Calculated properties

fluorinated (-111) surface of monoclinic ZrO₂ with 18.0 F atoms per nm², ligand transfer F* + Ga(CH3)3 → CH3* + GaF(CH3)2, which hands CH3 to a top Zr atom (originally bonded to 5 F and 3 O), 1.33 nm² cell; r²SCAN+rVV10 (remark: the starting site has a lower form; the surface is metastable, as it has a lower form); length of the newly formed C-Zr bond in the product: 2.21 Å